DFT results

amorphous oxide with a metal composition of In:Ga:Zn = 1:3:2, Zn atom (neighbours O at 1.93, 2.02, 2.03 and 2.32 Å; H at 1.82 Å; nearest metal Ga at 2.96 Å; 1.82 Å from the defect) at an O vacancy holding one H (charge 0; as H on metal; the missing O was bonded to 1 In, 1 Ga and 1 Zn; nearest metals Zn at 1.8 Å, Ga at 1.8 Å, In at 2.5 Å, Ga at 3.1 Å and Zn at 3.2 Å)
functional: r²SCAN
remark: a learned potential made the glass; this form is never the stable one in HSE06
site-projected s spin magnetisation (PAW sphere): 0.007 electrons
p component of the local spin magnetization in the PAW sphere: 0.007 electrons
spin-up minus spin-down d occupation in the atom's PAW sphere: 0.006 electrons

GaAs, Li in an interstitial position, +1 charge state, 1 × 10²⁰ defects per cm³, excluding phonon scattering by free carriers
functional: r²SCAN + T-matrix and Boltzmann transport
remark: this method missed its lab check on dopants that give free carriers; the defect's scattering is probably a little low
average phonon-defect scattering rate at 0.5 THz: 0.0023 ns⁻¹
average phonon-defect scattering rate at 1 THz: 0.057 ns⁻¹
average phonon-defect scattering rate at 1.5 THz: 0.56 ns⁻¹
average phonon-defect scattering rate at 2 THz: 7.0 ns⁻¹
average phonon-defect scattering rate at 3 THz: 29 ns⁻¹
average phonon-defect scattering rate at 4 THz: 5.0 ns⁻¹

the reaction cyclo[CH(SiH2)CHCHCHCH]* → cyclo[CH(SiH)CHCHCHCH]* + H* on Si-terminated hexagonal MoSi2(10-11)
functional: r²SCAN+rVV10//rev-vdW-DF2
remark: not checked against measurements
ΔE of reaction with adsorbates at infinite separation: -0.62 eV

gaseous SiCl(NH2), name: amidochlorosilicon
functional: ωB97M-V without VV10//ωB97X-D3(BJ)
remark: not checked against measurements
mean static electronic polarizability ⟨α⟩: 8.12 Å^3

reaction Zn(hfac)* → Zn* + hfac* on Rh(111), hfac: hexafluoroacetylacetonate
functional: RPBE//rev-vdW-DF2
remark: this method puts whole depositions too far uphill
ΔE of reaction with adsorbates at infinite separation: 0.03 eV

wurtzite AlN doped with B (8.33% of all cation sites), with the dopants filling adjacent c-planes in sequence, fully relaxed Al44B4N48 supercell
functional: LDA
ε_⊥^S (static, E ⊥ c): 8.62
c-axis static dielectric constant, strain-clamped: 9.75

bare (0001) surface of α-Al2O3, O atom (in C3H9OSi; bonded to C and Si, and to Al of the surface) of reacted SiMe3(OMe) (split into C3H9OSi (on Al and O) and CH3 (on Al)), coverage = 0.73/nm2
functional: PBEsol ΔSCF on r²SCAN+rVV10 geometries
remark: not checked against measurements; other products may be lower
core-level O 1s binding-energy shift (relative to O bonded to C and Si in gaseous SiMe3(OMe)): 0.98 eV

Ti(C6H6)(ads) on TiSi2(111) (C54 phase, Si termination) with a precoverage of 17.6 Si/nm², A = 1.82 nm²
functional: r²SCAN+rVV10//rev-vdW-DF2
remark: the same calculation in rev-vdW-DF2 missed its lab check on clean surfaces; the surface itself rearranges; the layer rearranges into a lower form than its reference; an adsorbed state may be short-lived; the layer is metastable
formation energy relative to Ti(s), CH4(g) and H2(g): 4.77 eV

adsorbate-free Ni(111)
functional: RPBE ΔSCF on r²SCAN+rVV10 geometries
remark: its calibration, in a metal, may not carry over
Fermi-referenced Ni 2p3/2 binding energy of the interior line in the bulk, calibrated using one measured line: 852.08 eV

amorphous SiO2 with 4.1 OH per nm², reaction O-H* + Hf(MeCp)2Me(OMe) → O-Hf(MeCp)2Me* + MeOH (Hf(MeCp)2Me(OMe) = methoxo(methyl)bis(methylcyclopentadienyl)hafnium) at a full inhibitor layer of trimethoxy(propyl)silane (bound by Si(nPr)(OMe)3 + H* → SiC5H13O2* + CH4O; 2.8 per nm²), less one molecule per cell,, 1.45 nm² cell
functional: ωB97M-V//r²SCAN+rVV10
remark: not checked against measurements; a spectator ligand has slipped on or left its metal; one patch of a glass that a learned potential made; the slab has a lower form
final-state energy with products adsorbed, relative to reactants at infinite separation: -0.41 eV

CCO on the (0001) surface of cobalt
functional: rev-vdW-DF2
Bader net charge Q_ads: -0.59 e
change in work function due to adsorption of one adsorbate per 0.85 nm²: 0.22 eV
largest harmonic frequency of the adsorbed species: 2071 cm-1

amorphous oxide with a metal composition of In:Ga:Zn = 3:1:2, In atom (bonded to 6 O at 2.05 to 2.39 Å), quenched structure 3, no defects
functional: HSE06 on r²SCAN geometries
remark: such values missed their lab check, which had only other elements; a learned potential made the glass
C_Q(¹¹⁵In): -293 MHz

amorphous oxide with a metal composition of In:Ga:Zn = 5:1:6, Zn atom (bonded to 4 O; 3.59 Å from the defect) at an O vacancy holding one H (charge -1; as H on metal; the missing O was bonded to 2 In and 2 Zn; nearest metals Zn at 1.8 Å, In at 2.0 Å, Zn at 2.3 Å, In at 2.7 Å and In at 3.7 Å)
functional: HSE06 on r²SCAN geometries
remark: such values missed their lab check; a learned potential made the glass; it may ionize in a larger cell; metals trap two of the electrons, and in HSE06 such forms are almost never as stable as charge +1
nuclear quadrupole coupling constant C_Q of ⁶⁷Zn: -12.4 MHz

NiAl in Pm-3m, random distribution of nickel vacancies, Ni-site fraction 6%, overall site fraction 2.8/100
functional: GGA-PBEsol
density: 5.88 g/cm^3
ΔV/V_0 vs. the defect-free crystal with equal site count (uncertainty ≥ 0.5 percentage points): -0.4 %

Sc at the Σ5 (310)/[001] symmetric tilt GB in body-centred cubic Mo, solute coverage of one atom per 0.78 nm²
functional: r²SCAN
remark: this method missed its lab check
lowest segregation energy, referenced to a substitutional site in bulk Mo (negative values favour segregation): -0.34 eV

clean copper (111) surface, reaction [C5H7O2]* + HfCp(NMe2)3 → NMe2* + [C5H7O2]Hf(C5H5)(NMe2)2* (HfCp(NMe2)3 = (cyclopentadienyl)tris(dimethylamido)hafnium) at a full inhibitor layer of acetylacetone (enol) (bound by Hacac → C5H7O2* + ½ H2; 2.7 per nm²), less one molecule per cell,, A = 1.48 nm², P = 10 Pa
functional: transition-state theory on optB88-vdW//r²SCAN+rVV10
remark: not checked against measurements; an unconfirmed saddle; with estimated vibrations
Arrhenius activation energy E_a with the adsorbed state as initial state, T = 250 °C: 0.85 eV
lg(k/s⁻¹) for the reaction starting from the adsorbed state, 250 °C: 1.6
log10 of the site-normalised forward rate (s⁻¹) at 250 °C, reverse step neglected: -1.9